Calculated properties

amorphous InGaZnO4 of low density (5.53 g/cm³), O atom (bonded to 1 In and 2 Zn; 2.68 Å from the defect) at interstitial H (charge +1; as a hydroxyl; nearest metals Zn at 2.4 Å, Zn at 2.4 Å, Zn at 2.4 Å, Ga at 2.4 Å and In at 2.7 Å)
functional: DFT (r2SCAN)
remark: such values missed their lab check; a learned potential made the glass
¹⁷O quadrupole coupling C_Q (eQV_zz/h): 5.59 MHz
EFG asymmetry parameter η: 0.69

Os in P6_3/mmc, #194, extrinsic stacking fault on (0001)
functional: DFT (r2SCAN)
remark: rough
expansion normal to the fault plane: 0.12 angstrom

H/Si(100)-(2×1) (1 ML, one H per dimer atom), C atom (in C3CoNO4; bonded to O and Co; one of 3 alike) of reacted Co(CO)3(NO) (inserted into a surface Si-Si bond), surface concentration Γ = 0.85 nm⁻²
functional: r2SCAN+rVV10
remark: other products may be lower
d(C–O): 1.14 angstrom
d(C–Co): 1.77 angstrom
Δz above the uppermost heavy atom of the adsorbate-free surface: 3.1 angstrom

amorphous oxide of In and Zn in the atomic ratio 1:3, Zn atom (bonded to 5 O; to 4 O without the defect; 3.70 Å from the defect) at interstitial H (charge -1; as H on metal; nearest metals Zn at 1.6 Å, Zn at 1.9 Å, In at 2.7 Å, Zn at 2.9 Å and Zn at 2.9 Å)
functional: HSE06 on r2SCAN geometries
remark: such values missed their lab check; a learned potential made the glass; usually not the lowest form at this charge; includes a lasting rearrangement of the glass
C_Q (e²qQ/h) of ⁶⁷Zn: -24.3 MHz

single Ga impurity atom in H-free SiOC glass with 9% C, q = +2, average of the lowest-energy sites of the cells
functional: DFT (r2SCAN)
remark: this method missed its lab check; the glass is a bond-switching model; charge or spin leaves the guest in some cells
minimum interatomic distance to Ga: 1.98 angstrom

amorphous HfO2 with 6.7 OH per nm², reaction [C5H7O2]* + Hf(NMe2)4 → NMe2* + [C5H7O2]Hf(NMe2)3* (Hf(NMe2)4 = tetrakis(dimethylamido)hafnium) at a full inhibitor layer of acetylacetone (enol) (bound by Hacac + OH* → C5H7O2* + H2O; 3.3 per nm²), less one molecule per cell,, 1.19 nm² cell
functional: r2SCAN+rVV10
remark: not checked against measurements; from a constrained structure, not a true saddle; one patch of a glass that a learned potential made; the constraint may raise the top
TS energy relative to separated reactants: 1.09 eV
activation barrier from the adsorbed state: 1.85 eV

the reaction Mo((CH3)3CN)(NH2)* → Mo((CH3)3CN)* + NH2* on Mo/N-terminated β-Mo2N(001)
functional: RPBE//rev-vdW-DF2
remark: the program warned about an electronic state
forward activation barrier from the adsorbed reactant: 1.29 eV

gas-phase dissociative ionization e⁻ + PH2(vinyl) → PH2⁺ + C2H3 + 2 e⁻
functional: CCSD(T)//ωB97X-D3(BJ)
remark: not checked against measurements
reaction threshold energy from thermochemistry at 0 K: 13.20 eV